DFT results

Task: estimate the r²SCAN result for Pd1 Se6 Ti3 (R-3).
Answer: resistivity–mean free path product along the worst axis 45.9 ×10⁻¹⁶ Ω m²

Q: What does r²SCAN give for BaZn2GeSi (I4mm)?
A: The resistivity–mean free path product along the worst axis is 44.5 ×10⁻¹⁶ Ω m².

Task: estimate the r²SCAN result for C3 N1 O3 Ti8 (R-3m).
Answer: resistivity–mean free path product along the worst axis 22.8 ×10⁻¹⁶ Ω m²

Q: What does r²SCAN give for Nb1 Pt6 Zn1 (P4/mmm)?
A: The resistivity–mean free path product along the worst axis is 19.0 ×10⁻¹⁶ Ω m².

Q: What does r²SCAN give for Al1 Mg1 Pd14 (P4/mmm)?
A: The resistivity–mean free path product along the worst axis is 11.2 ×10⁻¹⁶ Ω m².

Task: estimate the r²SCAN result for Ga3 Ir2 Ru1 (Cmmm).
Answer: resistivity–mean free path product along the worst axis 17.1 ×10⁻¹⁶ Ω m²

Q: What does r²SCAN give for Ca1 La1 (P4/nmm)?
A: The resistivity–mean free path product along the worst axis is 30.0 ×10⁻¹⁶ Ω m².

Task: estimate the r²SCAN+rVV10 result for Sb1 Sn1 Y2 (Cmcm).
Answer: resistivity–mean free path product along the worst axis 65.4 ×10⁻¹⁶ Ω m²